GGA-PBEsol run on U2Co3Si (uranium cobalt silicide) [P6_3/mmc, #194], +3.6% biaxial strain in the (0001) plane, other dimensions held finished: net spin moment = 0.20 μB per atom
mBEEF run on ordered Cd0.8Hg0.2S0.8Te0.2 [Cm, #8], +1.6% biaxial strain in the (001) plane, other dimensions held finished: calculated minimum direct band gap = 0.626 eV
MS2 run on BaLaPd2P2 (barium lanthanum palladium phosphide) [P-3m1, #164] finished: N(E) within ~0.2 eV of EF = 0.256 states/eV per atom
PET-OMAD-S (machine-learned potential) run on Pb3Hg5Te8 (lead mercury telluride) [P3m1, #156] finished: formation energy = -0.12 eV/atom
GGA-PBEsol run on K2SnHfSe4 (potassium tin hafnium selenide) [Imma, #74] finished: energy measured from that of the P2/m ordering with an unlike-pair fraction of 46% = 16.68 meV per atom
r2SCAN+D3(BJ) run on Ga2AlN2Sb [P63mc], at 1 GPa finished: V/N = 15.9 Å³/atom
GW (G0W0 from HSE06) run on Mg2PbZnTe4 (magnesium lead zinc telluride) [Cm, #8], on the lattice of Mg2CdZnTe4 finished: calculated minimum direct band gap = 2.095 eV
r²SCAN run on CsH3Cd2S2O10 [C2/m, #12] finished: K0 = 34 GPa